Simulation summary

ordered Cs₀.₅Na₀.₅Mg₀.₅Cd₀.₅Bi (Pmm2, No. 25)
functional: MACE-MPA-0 (machine-learned potential)
Voigt–Reuss–Hill shear modulus: 6.00 GPa
Young's modulus E in the Hill approximation: 16.02 GPa
ν_VRH: 0.335
polycrystalline longitudinal sound velocity: 2.139 km s⁻¹
v_t (polycrystal): 1.066 km s⁻¹
Debye temperature (elastic): 106.7 K

CuAu-ordered GaP₀.₅As₀.₅, +1% equibiaxial strain in (001)
functional: DFT-PBEsol
remark: doubtful: the k-mesh, or the interpolation on it, may be too coarse
ε(0): 15